First-principles data

formula & method & remark & log10 k_f(200 °C) in s⁻¹ & log10 k_f(300 °C) in s⁻¹ & log10 k_f(400 °C) in s⁻¹ & common logarithm of the rate constant of the back reaction in s⁻¹ per site, at 300 °C and unit coverages \\
\hline
elementary step CCHCHCCHC* + * → CHCCHCHC* + C* on Ru(10-11) & harmonic transition-state theory on optB88-vdW//rev-vdW-DF2 & the same calculation in rev-vdW-DF2 missed its lab check on barriers; the barrier may be too low, as DFT didn't follow the whole path & -0.2 & 2.2 & 3.9 & 1.4 \\